crystal & symmetry & case & functional & remark & result \\
\hline
HCl on the bare (10-10) surface of wurtzite ZnO & - & coverage 0.75 per nm², reacted: split into Cl (on Zn) and H (on O), 1 Cl-H bond opened & ωB97M-V//r²SCAN+rVV10 & not checked against measurements & reactive adsorption energy from the gas (negative if exothermic) -2.27 eV \\
non-crystalline SiO2 with 4.1 surface OH groups per square nanometer & - & SiH3Cl adsorbed, 1.45 nm² cell & transition-state theory on ωB97M-V//r²SCAN+rVV10 & not checked against measurements; one patch of a glass that a learned potential made; the slab has a lower form & E_a(molecular desorption, 250 °C) in the Arrhenius rate law 0.48 eV; log10 of the molecular desorption rate constant in s⁻¹ at 150 °C 9.4; log10 of the molecular desorption rate constant in s⁻¹ at 250 °C 10.5; log10 of the molecular desorption rate constant in s⁻¹ at 350 °C 11.3; log10 of the molecular desorption rate constant in s⁻¹ at 450 °C 11.8 \\
SiH3(NEt2) adsorbed on hydroxylated monoclinic ZrO2(-111), with 4.5 bridging OH per nm² & - & coverage 0.75 per nm², intact & ωB97M-V//r²SCAN+rVV10 & not checked against measurements; a bond of the surface opens & adsorption energy E_ads (negative = exothermic) -1.99 eV \\
Zr4Al3 & P6/mmm & interstitial O & DFT-r2SCAN & not checked against measurements & E_f − E_f,min for O sites, Zr-rich limit bounded by zero native defect formation energy 0.00 eV; E_f − E_f,min for O sites, Al-rich limit bounded by zero native defect formation energy 0.00 eV; formation energy relative to the most stable O site, at the midpoint of the chemical potential range 0.00 eV \\
gas-phase dissociative ionization e⁻ + Rh(hfac)(CO) → Rh(CO)⁺ + hfac + 2 e⁻ & - & hfac: hexafluoroacetylacetonato & PBE0-D3(BJ)//ωB97X-D3(BJ) & not checked against measurements & thermochemical reaction threshold ΔE(0 K) 11.47 eV \\
unsupported (001) slab of rutile SnO2 (space group P42/mnm) containing 10 cation layers & - & bare & one-shot HSE06 on r²SCAN+rVV10 orbitals and geometries & not checked against measurements; the k-mesh can miss a band edge & E_vac − E_VBM averaged over both surfaces 7.55 eV \\
amorphous SiO2 network averaging 1/6 OH group per Si atom (model stoichiometry Si36O75H6) & - & reaction Si-OH + HF → Si-F + H2O of one molecule with one Si-OH bond, at one 1.61 Å bond picked as typical, with the attacked Si bonded to 4 O, and the leaving O to 1 H and 1 Si at an angle of 127° to the bond & r²SCAN+rVV10 & this method missed its lab check on reaction energies; the glass is a bond-switching model & ΔG_r (byproduct removed to the gas phase, T = 25 °C, p_i = 1 bar for every gas) -0.30 eV; ΔG_r (byproduct removed to the gas phase, T = 400 °C, p_i = 1 bar for every gas) -0.34 eV; ΔG_r (byproduct removed to the gas phase, T = 900 °C, p_i = 1 bar for every gas) -0.36 eV \\
a-SiC:H (42 at.% H, Si40C44H60) & - & reaction Si-H + H2 → Si-H + H2 of one molecule with one Si-H bond, at one 1.5 Å bond picked for a low product, with the attacked Si bonded to 1 H and 3 C, and the leaving H to 1 Si & r²SCAN+rVV10 & this method missed its lab check on reaction energies; the glass is a bond-switching model; an exchange, so it measures only a rearrangement of the glass & ΔG_r (byproduct removed to the gas phase, T = 25 °C, p_i = 1 bar for every gas) 0.00 eV; ΔG_r (byproduct removed to the gas phase, T = 400 °C, p_i = 1 bar for every gas) 0.00 eV; ΔG_r (byproduct removed to the gas phase, T = 900 °C, p_i = 1 bar for every gas) 0.00 eV \\
B1 MgO & - & Gd_Mg defect, charge +1 & DFT-PBEsol & - & isotropic on-site force constant of Gd 23.0 eV/Å² \\
substitutional Ir on the W site in freestanding 2H-WSe2 monolayer & - & - & rev-vdW-DF2 & such values missed their lab check & acceptor ionization energy (-1/0) 1.14 eV; (-1/0) acceptor level below the conduction band 0.46 eV; ε(0/-1) vs. vacuum -4.17 eV; (-2/-1) double acceptor level above the valence band 2.16 eV; (-2/-1) double acceptor level below the conduction band -0.56 eV; ε(-1/-2) vs. vacuum -3.15 eV \\
dimerized (100) face of Si0.5Ge0.5 (2×1 reconstruction, every dimer atom singly Cl-terminated) & - & reaction Cl* + GeH4 → H* + GeH3Cl, 1.22 nm² cell & optB88-vdW//r²SCAN+rVV10 & r2SCAN+rVV10 missed its lab check on barriers; one random arrangement of the alloy & surface reaction barrier starting from the adsorbed state 1.28 eV; transition-state energy referenced to the reactants at infinite separation 1.08 eV \\
dissociation of adsorbed H2 into 2 adsorbed H atoms on Mo(321) at a C precoverage of 7.2 nm⁻² & - & 1.11 nm² cell & optB88-vdW//rev-vdW-DF2 & the same calculation in rev-vdW-DF2 missed its lab check on clean surfaces' barriers; the surface itself rearranges; the clean surface's value is doubtful & change in transition-state energy from the clean surface, with both energies relative to the gas 0.00 eV \\